formula  case  functional  remark  result
amorphous Ga-Zn oxide (Ga:Zn = 5:1)  Ga atom (bonded to 4 O at 1.84 to 1.86 Å), defect-free, quenched sample 6  LAK on r2SCAN geometries  such values missed their lab check; a learned potential made the glass  quadrupole coupling C_Q of ⁷¹Ga 16.6 MHz
amorphous mixed oxide of indium, gallium and zinc in the atomic proportions 1:3:2  Ga atom (bonded to 4 O at 1.80 to 1.87 Å), no defects, quench #8  r2SCAN with semicore states  such values missed their lab check; a learned potential made the glass  quadrupole coupling C_Q of ⁷¹Ga -16.5 MHz
In-Ga-O in the amorphous phase (In:Ga at. ratio 1:2)  Ga atom (bonded to 5 O at 1.88 to 2.16 Å), no defects, quench #5  LAK on r2SCAN geometries  such values missed their lab check; a learned potential made the glass  quadrupole coupling C_Q of ⁷¹Ga 22.3 MHz
amorphous InGaZnO4  Ga atom (bonded to 4 O; 3.90 Å from the defect) at an O vacancy with one H 2.7 Å away (charge -1; as H on metal; the missing O was bonded to 1 In and 2 Zn; the metals nearest to the vacant site are Zn at 1.2 Å, Zn at 1.8 Å, In at 2.3 Å, Ga at 2.9 Å and Ga at 2.9 Å)  HSE06 on r2SCAN geometries  such values missed their lab check; a learned potential made the glass; metals trap two of the electrons, and in HSE06 such forms are almost never as stable as charge +1  quadrupole coupling C_Q of ⁷¹Ga 11.9 MHz
amorphous Ga-Zn oxide (Ga:Zn = 1:1)  Ga atom (bonded to 4 O; 3.06 Å from the defect) at an O vacancy (charge +2; the missing O was bonded to 1 Ga and 2 Zn; nearest metals Zn at 2.5 Å, Zn at 2.5 Å, Ga at 2.8 Å, Ga at 3.1 Å and Ga at 3.4 Å)  DFT-r2SCAN  such values missed their lab check; a learned potential made the glass; includes a lasting rearrangement of the glass  quadrupole coupling C_Q of ⁷¹Ga -18.5 MHz; field-gradient asymmetry η 0.75
Ga2O3 with an amorphous structure  Ga atom (bonded to 6 O; 3.47 Å from the defect) at interstitial H (charge -1; as H on metal; nearest metals Ga at 1.6 Å, Ga at 1.9 Å, Ga at 2.9 Å, Ga at 3.0 Å and Ga at 3.4 Å)  HSE06 on r2SCAN geometries  such values missed their lab check; a learned potential made the glass; usually not the lowest form at this charge; includes a lasting rearrangement of the glass  quadrupole coupling C_Q of ⁷¹Ga -19.0 MHz
amorphous mixed oxide of indium, gallium and zinc in the atomic proportions 1:4:1  Ga atom (neighbours O at 1.83, 1.89 and 1.91 Å; H at 1.55 Å; nearest metal Zn at 3.12 Å; 1.55 Å from the defect) at an O vacancy with one H 2.5 Å away (charge +1; as H on metal; the missing O was bonded to 3 Ga; the metals nearest to the vacant site are Ga at 1.8 Å, Ga at 2.2 Å, Ga at 2.3 Å, Zn at 2.8 Å and Ga at 3.1 Å)  HSE06 on r2SCAN geometries  such values missed their lab check; a learned potential made the glass  quadrupole coupling C_Q of ⁷¹Ga -27.7 MHz; field-gradient asymmetry η 0.67
In-Ga-O in the amorphous phase (In:Ga at. ratio 2:1)  Ga atom (bonded to 4 O; 3.00 Å from the defect) at an O vacancy holding one H (charge +1; as H on metal; the missing O was bonded to 2 In and 1 Ga; nearest metals Ga at 1.9 Å, In at 2.1 Å, In at 2.4 Å, Ga at 3.0 Å and In at 3.1 Å)  HSE06 on r2SCAN geometries  such values missed their lab check; a learned potential made the glass  quadrupole coupling C_Q of ⁷¹Ga -19.0 MHz
amorphous mixed oxide of indium, gallium and zinc in the atomic proportions 2:3:1  Ga atom (bonded to 5 O; 3.16 Å from the defect) at an O vacancy (charge 0; the missing O was bonded to 1 In and 2 Ga; nearest metals Ga at 1.6 Å, In at 1.7 Å, Ga at 2.8 Å, Ga at 3.2 Å and Ga at 3.6 Å)  DFT-r2SCAN  such values missed their lab check; a learned potential made the glass; includes a lasting rearrangement of the glass  quadrupole coupling C_Q of ⁷¹Ga 14.8 MHz; field-gradient asymmetry η 0.59
Ga-Zn-O in the amorphous phase (Ga:Zn at. ratio 1:5)  Ga atom (bonded to 5 O; to 4 O without the defect; 3.79 Å from the defect) at an O vacancy (charge 0; the missing O was bonded to 1 Ga and 3 Zn; nearest metals Zn at 1.6 Å, Ga at 1.6 Å, Zn at 2.4 Å, Zn at 2.4 Å and Ga at 3.2 Å)  LAK on r2SCAN geometries  such values missed their lab check; a learned potential made the glass  quadrupole coupling C_Q of ⁷¹Ga 8.0 MHz
In-Ga-O in the amorphous phase (In:Ga at. ratio 1:1)  Ga atom (bonded to 5 O; 3.10 Å from the defect) at interstitial H (charge -1; as a hydroxyl; nearest metals Ga at 2.4 Å, In at 2.7 Å, In at 2.8 Å, Ga at 3.0 Å and Ga at 3.1 Å)  DFT-r2SCAN  such values missed their lab check; a learned potential made the glass; it may ionize in a larger cell; metals trap two of the electrons, and in HSE06 such forms are almost never as stable as charge +1  quadrupole coupling C_Q of ⁷¹Ga 21.0 MHz; field-gradient asymmetry η 0.52
Ga-Zn-O in the amorphous phase (Ga:Zn at. ratio 2:1)  Ga atom (bonded to 5 O; 3.30 Å from the defect) at an O vacancy holding one H (charge +1; as H on metal; the missing O was bonded to 2 Ga and 1 Zn; nearest metals Ga at 1.7 Å, Zn at 2.0 Å, Ga at 2.5 Å, Zn at 2.9 Å and Ga at 3.1 Å)  DFT-r2SCAN  such values missed their lab check; a learned potential made the glass; includes a lasting rearrangement of the glass  quadrupole coupling C_Q of ⁷¹Ga 17.4 MHz; field-gradient asymmetry η 0.28
amorphous mixed oxide of indium, gallium and zinc in the atomic proportions 3:1:1  Ga atom (bonded to 5 O; 3.94 Å from the defect) at an O vacancy holding one H (charge -1; as H on metal; the missing O was bonded to 2 In and 2 Zn; nearest metals Zn at 1.9 Å, In at 2.2 Å, In at 2.3 Å, Zn at 2.3 Å and Zn at 3.0 Å)  HSE06 on r2SCAN geometries  such values missed their lab check; a learned potential made the glass; it may ionize in a larger cell; metals trap two of the electrons, and in HSE06 such forms are almost never as stable as charge +1  quadrupole coupling C_Q of ⁷¹Ga 14.3 MHz
amorphous mixed oxide of indium, gallium and zinc in the atomic proportions 1:2:1  Ga atom (bonded to 4 O; 3.98 Å from the defect) at an O vacancy holding two H (charge +2; as one H on metal and a hydroxyl; the missing O was bonded to 1 In, 1 Ga and 1 Zn; nearest metals Zn at 1.9 Å, Ga at 2.1 Å, In at 2.9 Å, Ga at 3.3 Å and Ga at 3.3 Å)  DFT-r2SCAN  such values missed their lab check; a learned potential made the glass  quadrupole coupling C_Q of ⁷¹Ga -11.5 MHz; field-gradient asymmetry η 0.46
amorphous In-Ga oxide (In:Ga = 1:5)  Ga atom (bonded to 5 O; 3.87 Å from the defect) at an O vacancy holding two H (charge 0; as two H on metals; the missing O was bonded to 1 In and 2 Ga; nearest metals Ga at 2.0 Å, In at 2.0 Å, Ga at 2.4 Å, Ga at 3.0 Å and Ga at 3.2 Å)  HSE06 on r2SCAN geometries  such values missed their lab check; a learned potential made the glass  quadrupole coupling C_Q of ⁷¹Ga 12.1 MHz
Ga-Zn-O in the amorphous phase (Ga:Zn at. ratio 1:2)  Ga atom (bonded to 4 O; 3.47 Å from the defect) at an O vacancy holding one H (charge +1; as H on metal; the missing O was bonded to 1 Ga and 2 Zn; nearest metals Ga at 1.7 Å, Zn at 2.0 Å, Zn at 2.1 Å, Ga at 3.0 Å and Zn at 3.4 Å)  LAK on r2SCAN geometries  such values missed their lab check; a learned potential made the glass  quadrupole coupling C_Q of ⁷¹Ga 8.4 MHz
amorphous mixed oxide of indium, gallium and zinc in the atomic proportions 5:1:3  Ga atom (bonded to 6 O at 1.88 to 2.22 Å), no defects, quench #6  LAK on r2SCAN geometries  such values missed their lab check; a learned potential made the glass  quadrupole coupling C_Q of ⁷¹Ga 20.7 MHz
In-Ga-O in the amorphous phase (In:Ga at. ratio 3:1)  Ga atom (bonded to 5 O; 3.98 Å from the defect) at an O vacancy holding one H (charge +1; as H on metal; the missing O was bonded to 3 In and 1 Ga; nearest metals In at 2.1 Å, In at 2.1 Å, Ga at 2.4 Å, In at 2.6 Å and In at 3.6 Å)  HSE06 on r2SCAN geometries  such values missed their lab check; a learned potential made the glass; the sign means little, as η is near 1  quadrupole coupling C_Q of ⁷¹Ga 14.0 MHz
amorphous mixed oxide of indium, gallium and zinc in the atomic proportions 2:1:3  Ga atom (bonded to 4 O at 1.85 to 1.89 Å), no defects, quench #3  r2SCAN with semicore states  such values missed their lab check; a learned potential made the glass  quadrupole coupling C_Q of ⁷¹Ga -17.9 MHz
amorphous mixed oxide of indium, gallium and zinc in the atomic proportions 1:1:4  Ga atom (bonded to 4 O; 3.86 Å from the defect) (the higher in coupling of 2 such) at an O vacancy with one H 3.0 Å away (charge -1; as H on metal; the missing O was bonded to 1 In and 2 Zn; the metals nearest to the vacant site are In at 1.5 Å, Zn at 1.7 Å, Zn at 2.6 Å, Ga at 3.1 Å and Zn at 3.1 Å)  HSE06 on r2SCAN geometries  such values missed their lab check; a learned potential made the glass; metals trap two of the electrons, and in HSE06 such forms are almost never as stable as charge +1  quadrupole coupling C_Q of ⁷¹Ga -15.6 MHz